DFT results

Rb₃Hg₄Bi₂ [C2/m], temperature: 300; Boltzmann equation in r2SCAN+rVV10; mean fractional phonon linewidth at T = 300 K from r²SCAN Boltzmann transport calculations: 5.60 %